First-principles data

RaSrMgMoO6 (F-43m) by HSE06 => K0 134 GPa
Pt2Zn5Au (I4/mmm) by PET-OMAD-S (machine-learned potential) => K0 134 GPa
CdScAsS (R3m) by PBEsol => K0 57 GPa
BeZnB (F-43m) by PBEsol => K0 143 GPa